Simulation summary

| crystal | system | theory | remark | result |
|---|---|---|---|---|
| OH-covered wurtzite CoO(0001) (5.7 bridging OH/nm²) as a model for the native oxide on Co | reaction O-[C6H11]* + MoO2Cl2 → O-MoOCl2(O[C6H11])* at a full inhibitor layer of 3-hexyne (bound by hexyne + H* → C6H11*; 2.8 per nm²), 1.40 nm² cell | r2SCAN+rVV10 | an unconfirmed saddle; its electronic state is in doubt | shorter reacting C-O distance at the transition state 1.35 Å; transition-state C-O distance of the reacting pairs, longer of the two 1.93 Å; dTS(Mo–O), reacting atoms 1.92 Å |
| hydroxyl-covered hexagonal La2O3(0001) (OH coverage 10.0 nm⁻²) | reaction Ru(tmm)(CO)3 → RuC7H6O3* (in which the surface's O-H bond parts; Ru(tmm)(CO)3 = tricarbonyl(trimethylenemethane)ruthenium) at a full inhibitor layer of butanethiol (bound by BuSH + OH* → C4H9S* + H2O; 5.8 per nm²), less one molecule per cell,, 1.20 nm² cell | r2SCAN+rVV10 | an unconfirmed saddle; the slab has a lower form; the surface has many forms, and lower ones may exist | dTS(C–O), reacting atoms 1.81 Å; dTS(O–H), reacting atoms 0.99 Å |